crystal & symmetry & case & functional & remark & result \\
\hline
Ca$_{6}$SiBi$_{2}$ & P2$_{1}$/c & (011) facet & r2SCAN & - & work function φ 2.87 eV \\
thortveitite-type Sc$_{2}$Si$_{2}$O$_{7}$ & - & gap: G0W0 & the Bethe-Salpeter equation (on r2SCAN's bands) & - & BSE-calculated electron–hole binding energy of the lowest-lying spin-singlet exciton 1.361 eV; offset above S$_{1}$ of the lowest singlet exciton that is not optically dark 0.000 meV; ΔE$_{ST}$ 50.0 meV \\
delafossite AgRhO2 & R-3m & - & SCAN & - & total magnetic moment per atom 0.00 μ_B/atom \\
Nd4Zn12PbSnGe4 & Pmm2 & - & PBEsol, Reuss's bound at 300 K & - & PBEsol Reuss bulk modulus K$_{R}$ at 300 K 75.0 GPa \\
CsPrS2 & R-3m & - & HSE06 & 4f levels left out & calculated E$_{g}$ (direct) 3.39 eV; calculated E$_{gap}$ with SO coupling 2.95 eV \\
RbNbO$_{3}$ & Fd$\bar{3}$m & - & r2SCAN & - & total magnetic moment per atom 0.00 μ_B/atom \\
K2Na2InAl3Bi4Sb12 & Pm & - & HSE06 & - & calculated band gap 0.69 eV \\
TiMoSi$_{4}$ & P4/mmm & - & r2SCAN & - & E$_{form}$ -0.41 eV atom⁻¹ \\
TiPdPb & P$\bar{4}$m2 & - & r2SCAN & - & elastic shear modulus 36 GPa; Young modulus 99 GPa \\
Ag2TeO3 & P21/c & - & r2SCAN & - & calculated E$_{g}$ (direct) 2.21 eV \\
K3InP2 & Ibam & bands: hse06, direction: fastest, kelvin: 300, field: 100, length: 50, mass: 0.28 & ensemble Monte Carlo (on r2SCAN's valleys corrected by HSE06, with an input set by hand) & with an input chosen by hand & average electron velocity over the first 50 nm at 100 kV/cm 0.92 10⁷ cm/s; μ$_{e}$ along the field (Monte Carlo) 110 cm²/Vs \\
CaY3O2N2 & P3m1 & - & r2SCAN & - & mean atomic volume 18.1 Å³/atom \\
HfTi$_{5}$N$_{6}$ & C2/m & (131) facet & r2SCAN & - & work function φ 2.59 eV \\
Ti$_{3}$BeB$_{5}$ & Imma & - & r2SCAN & - & electrical resistivity due to phonon scattering at 300 K in the direction of highest conductivity, calculated with r²SCAN 13.15 μΩ cm \\
chalcopyrite ZnSnN$_{2}$ & - & temperature: 300 & HSE06 & - & lattice thermal conductivity along the most conductive direction at 300 K from the Boltzmann transport equation with HSE06 52.52 W/m·K; isotropic average of κ$_{l}$ at 300 K in the absence of isotopic disorder (HSE06 Boltzmann transport calculation) 54.88 W/m·K; τ$_{4ph}$⁻¹/τ$_{tot}$⁻¹ for heat-carrying phonons at T = 300 K (HSE06, Boltzmann equation) 4.8 %; κ-weighted median phonon MFP (HSE06, BTE, 300 K) 176.5 nm; 300 K lattice thermal conductivity (LTC) along a from the Peierls–Boltzmann equation using HSE06 44.57 W/m·K; lattice thermal conductivity along the b axis at 300 K from the Boltzmann transport equation with HSE06 44.57 W/m·K \\
Li$_{2}$Tl$_{2}$HgCdS$_{4}$ & P$\bar{4}$m2 & - & r2SCAN & - & total magnetic moment per atom 0.00 μ_B/atom \\